## delafossite ScAgO2 (R-3m), (11-20) surface, 8.0 Å film
r2SCAN+D3(BJ) results
surface energy: 1.41 J m⁻²

## Co5Ni3Cu2 (Pm), neutral Cu vacancy (next to 6 Co, 2 Cu and 4 Ni), 40-atom cell, from the pure elements
SevenNet-l3i5 (machine-learned potential) results
energy of formation: 1.05 eV

## Ga5Al3P5As3 (P1, no. 1), neutral Ga vacancy (site 3 of 5), 32-atom cell
DFT-PBEsol results
remark: doubtful: the moment doesn't fit the electron count, so bands are partly filled on this k-mesh
total spin moment ms of the cell: 0.556 μ_B
maximum spin magnetic moment on a single atom: 0.079 μ_B

## gold silver sulfide (AuAg2S2) (I4/mmm, no. 139), N dopant on a S site, 1 in 10
DFT (LDA) results
N(E) within ~0.4 eV of EF: 0.261 states/eV per atom

## niobium molybdenum selenide (Nb2MoSe6) (P-1, no. 2), neutral native Nb interstitial, 36-atom cell
optB88-vdW results
N(E) within ~0.4 eV of EF: 0.384 states/eV per atom

## Ti-In compound Ti3In (Pm-3m, no. 221)
DFT-r2SCAN results
ΔEf: -0.17 eV/atom

## scandium titanium tin nitride (Sc2Ti2Sn2N) (I4/mmm, no. 139), (001) surface, 14.7 Å film
WC results
surface energy: 0.83 J m⁻²

## Cs2MnF5 (P4/mmm)
DFT-PBEsol results
remark: not the ground state
maximum spin magnetic moment on a single atom: 3.642 μ_B

## rubidium cadmium chloride (Rb3Cd2Cl7) (I4/mmm, no. 139)
r2SCAN+D4 results
remark: doubtful
mh* (harmonic average over directions): 1.980 m₀

## Hf3Ti2C2N3(010) (Imm2, no. 44), 4.5 Å film
DFT-PBEsol results
surface energy: 1.83 J m⁻²

## zirconium niobium iron phosphide (ZrNbFe2P2) (Pmn2_1, no. 31)
MS0 results
calculated electronic band gap: 0.00 eV

## hafnium tantalum niobium oxide (Hf2TaNbO8) (Cmm2, no. 35)
DFT-r2SCAN results
a-axis length: 6.832 angstrom
lattice parameter b: 6.835 angstrom
unit-cell parameter c: 6.286 angstrom
D_calc: 8.586 g/cm3
⟨dNN⟩: 2.036 angstrom
shortest interatomic distance: 1.990 angstrom

## In4GaP4As (I-4m2, no. 119), neutral In vacancy (next to 4 P), 30-atom cell
BEEF-vdW results
remark: doubtful: the moment doesn't fit the electron count, so bands are partly filled on this k-mesh
calculated maximum bandgap in the neighbourhood of the Fermi energy: 0.200 eV
calculated E_LUMO − E_HOMO: 0.000 eV

## Mg-Ni-Ga compound Mg2NiGa3 (Cmcm, no. 63), (010) surface, 4.2 Å film
DFT-r2SCAN results
work function Φ: 3.96 eV

## Hf-In-Ga compound Hf4InGa (P4/mcc, no. 124), neutral antisite Hf on the Ga sublattice, 24-atom cell, from the pure elements
DFT-PBEsol results
energy of formation: 2.05 eV

## MgHfZrZn (P4mm), (110) surface, 4.4 Å film
DFT-PBEsol results
surface energy: 1.47 J m⁻²

## mercury zinc telluride (Hg3Zn2Te5) (C2, no. 5), (100) surface, 15.0 Å film
DFT-PBEsol results
ionisation energy: 5.26 eV

## 2H-niobium diselenide, Cl dopant on a Se site, 1 in 16
HSE06+D3(BJ) results
remark: doubtful: the cells may differ in a second way, such as a distortion that only some of them made, so their differences needn't come from the stated change
N(E) within ~0.4 eV of EF: 0.433 states/eV per atom

## Al3P2As (P3m1), neutral As vacancy, 24-atom cell, from the pure elements
DFT-PBEsol results
remark: doubtful
energy of formation: 3.71 eV

## MgCu2SbS4 (I-42m, no. 121), neutral Cu vacancy, 32-atom cell
DFT-HSE06 results
N(E) within ~0.4 eV of EF: 0.260 states/eV per atom

## molybdenum ditelluride, Al dopant on a Mo site in a sheet, 6.25% Al
DFT-PBEsol results
EA: 4.68 eV

## Ag-Ga compound AgGa6 (P4/mmm, no. 123), neutral Ga vacancy (12-fold site), 28-atom cell, Ga-rich
DFT-HSE06 results
remark: doubtful: it includes the strain energy of another functional's geometry
energy of formation: 0.10 eV

## Sr6Sb3O2(101) (I4/mmm, no. 139), 14.6 Å film
DFT-r2SCAN results
N(E) within ~0.2 eV of EF: 0.615 states/eV per atom

## aluminum monoselenide, two-dimensional crystal
DFT-r2SCAN results
ionisation energy: 5.51 eV